Calculated properties

r2SCAN+rVV10 gives the (10-10)-plane 180° domain wall of wz-ZnO ((10-10) inversion domain boundary, IDB* structure, ε_xx = ε_yy = -4% with z ∥ c) a mean bond length of Zn (inside a domain) of 1.943 Å, a mean bond length of Zn (at the wall) of 1.936 Å and a mean bond length of Zn (at the moving wall's transition state) of 1.929 Å.